With r2SCAN+D3(BJ), we obtain for Y₃Au₂Ga intermetallic (space group P4/mmm, tetragonal) a formation enthalpy of -0.9 eV atom⁻¹.